crystal  symmetry  method  remark  ΔH_mix relative to NbAu (P4/mmm) and VAu (P4/mmm) [meV/atom]
NbV3Au4  I4/mmm  r²SCAN  doubtful: the cells may be in different spin or electronic states, so their differences needn't come from the stated change  -65.34